Computed values

With PBEsol + SOC, we obtain for BaAuZn2Ge [I4mm] a plasma frequency ω<sub>p</sub> of 4.9 eV, a root mean square electron velocity on the Fermi surface of 0.73 ×10⁶ m/s, an electronic density of states N(E<sub>F</sub>) for both spin directions of 0.37 per eV per atom, an electron–phonon mass-enhancement parameter λ of 0.43, a transport electron-phonon coupling constant of 0.42 and a phonon energy at 50% of the integrated transport EPC strength λ<sub>tr</sub> of 9.9 meV.
With DFT-r2SCAN, we obtain for NaBa<sub>3</sub>IrO<sub>6</sub> [R-3c] a F<sub>vib</sub>(50 K) of 49 meV per atom, a F<sub>vib</sub>(100 K) of 46 meV per atom, a F<sub>vib</sub>(200 K) of 32 meV per atom, a F<sub>vib</sub>(298 K) of 10 meV per atom, a F<sub>vib</sub>(600 K) of -99 meV per atom and a F<sub>vib</sub>(1000 K) of -301 meV per atom.